At the HSE06 on r2SCAN+rVV10 geometries level, (La, Ta)-codoped t-Hf0.5Zr0.5O2 (P42/nmc) with dopants on 6.25% and 6.25% of cation sites, respectively (clamped to the polar phase's (001) plane at 0% biaxial strain, in its own lowest orientation, one quasi-random Hf14Zr14La2Ta2O64 cell) (remark: not checked against measurements; the tetragonal cell is distorted, and is tetragonal only on average) shows a calculated band gap (counting any defect levels) of 5.42 eV.

According to HSE06 on r2SCAN+rVV10 geometries, (Mg, Ta) co-doped TiO2 in the α-PbO2 structure (1 Mg and 2 Ta on Ti sites per 8 f.u.) (lowest arrangement found, stress-free, space group P1) (remark: not checked against measurements; the α-PbO2-type cell's phonons weren't tested) has a calculated band gap of 4.40 eV.

At the LDA level, m-phase Hf0.5Zr0.5O2 (P21/c) with a silicon content of 6.25% of all cations (clamped to the polar phase's (001) plane at +2% biaxial strain, in its own lowest orientation, one quasi-random Hf15Zr15Si2O64 cell) (remark: not checked against measurements) shows a calculated band gap (counting any defect levels) of 3.83 eV.

According to r2SCAN+rVV10, wurtzite-type ZnO with calcium substituted on 25% of the cation sites (stress-free, one quasi-random Zn36Ca12O48 cell) (remark: the same calculation in HSE06 missed its lab check) has a calculated band gap (counting any defect levels) of 1.88 eV.

At the HSE06 on r2SCAN+rVV10 geometries level, layered hexagonal (held flat) AlN with Sc on 29.2% of the cation sites (stress-free, one quasi-random Al34Sc14N48 cell) (remark: this method missed its lab check) shows a calculated band gap (counting any defect levels) of 2.82 eV.

At the HSE06 level, wurtzite AlN with Be on 8.33% of the cation sites and O on 8.33% of the anion sites (stress-free, one quasi-random Al44Be4N44O4 cell) (remark: this method missed its lab check) shows a calculated band gap (counting any defect levels) of 5.55 eV.

At the HSE06 on r2SCAN+rVV10 geometries level, Ba-doped polar orthorhombic HfO2 (Pca2₁) with Ba on 3.12% of cation sites and charge-compensating vacancies on 1.56% of O sites ((111) film at +2% biaxial strain, one quasi-random Hf31BaO63 cell, uniform polarization reversal with the polar and spacer layers swapping roles) shows a calculated band gap (at the transition state) of 5.70 eV.

At the HSE06 on r2SCAN+rVV10 geometries level, (Dy, Ta) co-doped TiO2 in the α-PbO2 structure (1 Dy and 1 Ta on Ti sites per 8 f.u.) (lowest arrangement found, stress-free, space group C2) (remark: not checked against measurements; the α-PbO2-type cell is partly reconstructed; the α-PbO2-type cell's phonons weren't tested; 4f levels left out) shows a calculated band gap of 4.38 eV.

At the HSE06 on r2SCAN+rVV10 geometries level, wurtzite AlN co-doped with Mg (8.33% of cation sites) and Zr (8.33% of cation sites) ((0001) film at -3% biaxial strain, one quasi-random Al40Mg4Zr4N48 cell) (remark: this method missed its lab check) shows a calculated band gap (counting any defect levels) of 3.77 eV.

According to HSE06 on r2SCAN+rVV10 geometries, Mn-doped polar orthorhombic Hf0.5Zr0.5O2 (Pca2₁) with Mn on 3.12% of cation sites and charge-compensating vacancies on 1.56% of O sites (stress-free, one quasi-random Zr16Hf15MnO63 cell, uniform polarization reversal with the polar and spacer layers swapping roles) (remark: another path to the same state is lower) has a calculated band gap (at the transition state) of 3.50 eV.

At the HSE06 on r2SCAN+rVV10 geometries level, the 180° polarization domain wall on (21-30) in wurtzite-structure AlN (an IDB* with a kink every 2½ cells, whose step moves those kinks, at -4% biaxial strain across the polar axis) (remark: not checked against measurements; small changes of the gap are unreliable) shows a calculated band gap (of a single domain, on the supercell's k-mesh) of 6.09 eV, a calculated band gap (with the walls, on the supercell's k-mesh) of 6.15 eV, a valence band edge relative to a single domain's of -0.05 eV and a conduction band edge relative to a single domain's of 0.01 eV.

At the HSE06 on r2SCAN+rVV10 geometries level, an anatase cell of 8 TiO2 units in which tantalum replaces 1 of the titanium atoms and nitrogen replaces 1 of the oxygen atoms (lowest arrangement found, stress-free, space group Cm) (remark: not checked against measurements) shows a calculated band gap of 2.76 eV.